r2SCAN gives a neutral Ir-on-Ta antisite in ZrTa2Ir2Ga2 [R-3m] (28-atom cell) a mean outward shift of the defect site's first shell of neighbours of -0.021 Å and a largest shift of a host atom of 0.661 Å. PBEsol gives the neutral Si vacancy (VSi) in ordered BaIrSn0.5Si0.5 [P4mm] (24-atom host supercell) a mean outward shift of the defect site's first shell of neighbours of -0.080 Å and a largest shift of a host atom of 0.182 Å. r2SCAN gives a neutral Se antisite on the S site (SeS) (site 3 of 3) in ordered Hg0.2Zn0.8S0.6Se0.4 [Imm2] (30-atom host supercell) a mean outward shift of the defect site's first shell of neighbours of 0.085 Å and a largest shift of a host atom of 0.091 Å. r2SCAN predicts that a neutral Cd vacancy (site 5 of 6) in Cd3STe2 [P3m1] (48-atom cell) has a mean outward shift of the defect site's first shell of neighbours of -0.228 Å and a largest shift of a host atom of 0.265 Å. r2SCAN predicts that a neutral Ti antisite on the Au site (TiAu) in Au1 H3 Ti3 [Pm-3n] (28-atom host supercell) has a mean outward shift of the defect site's first shell of neighbours of -0.012 Å and a largest shift of a host atom of 0.065 Å. r2SCAN predicts that a neutral Co antisite on the vanadium site (Co_V) in Co2 Mg1 V1 [P4/mmm] (32-atom host supercell) (remark: doubtful) has a mean outward shift of the defect site's first shell of neighbours of 0.001 Å and a largest shift of a host atom of 0.014 Å. r2SCAN gives a neutral Cu antisite on the Mo site (CuMo) in Cu3 Mo1 Ti4 [P4/mmm] (32-atom host supercell) a mean outward shift of the defect site's first shell of neighbours of 0.019 Å and a largest shift of a host atom of 0.102 Å. r2SCAN+rVV10 predicts that a neutral Ge antisite on the Se site (GeSe) in ordered GeSe0.5Te0.5 [R3m] (28-atom host supercell) has a mean outward shift of the defect site's first shell of neighbours of -0.111 Å and a largest shift of a host atom of 0.122 Å. r2SCAN predicts that the neutral Ti vacancy (VTi) in N1 Si1 Ti2 [P63/mmc] (32-atom host supercell) has a mean outward shift of the defect site's first shell of neighbours of 0.052 Å and a largest shift of a host atom of 0.110 Å. r2SCAN gives the neutral Ga vacancy (VGa) (site 1 of 2) in Ga1 In2 P3 [R3] (24-atom host supercell) (remark: doubtful) a mean outward shift of the defect site's first shell of neighbours of -0.047 Å. HSE06 predicts that the neutral O vacancy (VO) (site 11 of 12) in Bi3 Fe3 O12 Pb1 Ti1 [P1] (40-atom host supercell) (remark: not the ground state) has a mean outward shift of the defect site's first shell of neighbours of 0.221 Å and a largest shift of a host atom of 0.834 Å. r2SCAN gives a neutral Na vacancy (VNa) in Na [Im-3m] (32-atom host supercell) (remark: doubtful) a mean outward shift of the defect site's first shell of neighbours of -0.215 Å. r2SCAN predicts that the neutral O vacancy (VO) (site 3 of 4) in K1 O4 S1 [P-1] (24-atom host supercell) has a mean outward shift of the defect site's first shell of neighbours of -0.300 Å and a largest shift of a host atom of 0.378 Å. r2SCAN gives a neutral Be antisite on the Cu site (BeCu) in Be1 Cl4 Cu2 [I-42m] (35-atom host supercell) a mean outward shift of the defect site's first shell of neighbours of -0.281 Å and a largest shift of a host atom of 0.983 Å. r2SCAN gives a neutral Mg vacancy in MgVRuCo [F-43m] (32-atom cell) a mean outward shift of the defect site's first shell of neighbours of -0.091 Å and a largest shift of a host atom of 0.111 Å. r2SCAN predicts that the neutral Sc vacancy (VSc) in Al1 Au4 Sc1 Zn2 [R-3m] (32-atom host supercell) has a mean outward shift of the defect site's first shell of neighbours of -0.087 Å and a largest shift of a host atom of 0.310 Å. r2SCAN+rVV10 predicts that the neutral S vacancy (VS) (site 5 of 5) in ordered W0.75Mo0.25S1.25Te0.75 [Pm] (24-atom host supercell) has a mean outward shift of the defect site's first shell of neighbours of -0.017 Å and a largest shift of a host atom of 0.064 Å. r2SCAN predicts that a neutral O vacancy in Rb2K2OBr2 [I4/mmm] (35-atom cell) has a mean outward shift of the defect site's first shell of neighbours of 0.210 Å and a largest shift of a host atom of 0.385 Å. r2SCAN predicts that the neutral Na vacancy (VNa) in Cl3 Ge1 Na1 [R3c] (30-atom host supercell) has a mean outward shift of the defect site's first shell of neighbours of 0.217 Å and a largest shift of a host atom of 0.610 Å. r2SCAN predicts that a neutral In antisite on the Rh site (InRh) in In4 Rh1 [P2/m] (30-atom host supercell) has a mean outward shift of the defect site's first shell of neighbours of 0.198 Å and a largest shift of a host atom of 0.221 Å. r2SCAN predicts that a neutral Ga antisite on the Sn site (GaSn) in Ga1 In6 Sn2 [C2/m] (27-atom host supercell) has a mean outward shift of the defect site's first shell of neighbours of -0.108 Å and a largest shift of a host atom of 0.336 Å. r2SCAN predicts that the neutral In vacancy (VIn) in Al3 Ga2 In1 P6 [P3m1] (48-atom host supercell) has a mean outward shift of the defect site's first shell of neighbours of -0.224 Å and a largest shift of a host atom of 0.343 Å. r2SCAN predicts that the neutral Ir vacancy (VIr) (site 1 of 2) in Ir3 Mg2 Zn3 [Amm2] (24-atom host supercell) has a mean outward shift of the defect site's first shell of neighbours of 0.001 Å and a largest shift of a host atom of 0.125 Å. PBEsol gives a neutral Sn antisite on the In site (SnIn) (site 2 of 4) in Bi1 In9 Sn2 [P4/mmm] (24-atom host supercell) a mean outward shift of the defect site's first shell of neighbours of -0.006 Å and a largest shift of a host atom of 0.021 Å. PBEsol predicts that a neutral Ga-on-As antisite (site 3 of 3) in Ga6PAs5 [P-4m2] (24-atom cell) has a mean outward shift of the defect site's first shell of neighbours of 0.005 Å and a largest shift of a host atom of 0.045 Å. r2SCAN gives a neutral N antisite on the P site (NP) (site 2 of 2) in As1 B6 N3 P2 [P3m1] (48-atom host supercell) a mean outward shift of the defect site's first shell of neighbours of -0.204 Å and a largest shift of a host atom of 0.228 Å. r2SCAN gives the neutral Al vacancy (VAl) (site 5 of 5) in Al5 As1 Ga3 N7 [Cm] (32-atom host supercell) a mean outward shift of the defect site's first shell of neighbours of 0.206 Å and a largest shift of a host atom of 0.281 Å. PBEsol predicts that the neutral Pt vacancy (VPt) (site 3 of 5) in Cr1 Pt14 Rh1 [P4/mmm] (32-atom host supercell) has a mean outward shift of the defect site's first shell of neighbours of -0.055 Å and a largest shift of a host atom of 0.086 Å. r2SCAN gives the neutral C vacancy (VC) in Au1 C1 Zr2 [P63/mmc] (32-atom host supercell) a mean outward shift of the defect site's first shell of neighbours of 0.070 Å and a largest shift of a host atom of 0.077 Å. r2SCAN predicts that the neutral Rh vacancy (VRh) (site 1 of 3) in Rh4 Sb1 Sn3 Sr2 [P-4m2] (30-atom host supercell) has a mean outward shift of the defect site's first shell of neighbours of -0.158 Å and a largest shift of a host atom of 0.179 Å. r2SCAN predicts that the neutral Pt vacancy (VPt) (next to 2 Au and 10 Pt) in Au1 Pt8 [I4/mmm] (27-atom host supercell) has a mean outward shift of the defect site's first shell of neighbours of -0.059 Å and a largest shift of a host atom of 0.114 Å. r2SCAN gives the neutral Rh vacancy (VRh) (site 3 of 3) in Pd1 Rh4 Sb3 Sr2 [P-4m2] (30-atom host supercell) a mean outward shift of the defect site's first shell of neighbours of -0.242 Å and a largest shift of a host atom of 0.657 Å.